Calculated properties

tetragonal TaAlO4 (space group I4_1md) | r²SCAN | pressure derivative of the highest zone-centre vibrational frequency: 4.71 cm⁻¹ per GPa | Gruneisen parameter of the highest-frequency Gamma-point phonon: 1.25 | pressure coefficient of the highest-frequency Raman mode: 4.71 cm⁻¹ per GPa | minimum Grüneisen parameter of zone-center modes above 50 cm⁻¹: -4.05 | bulk modulus K under hydrostatic loading: 236 GPa | ω_max(Γ) without LO-TO splitting: 891 1/cm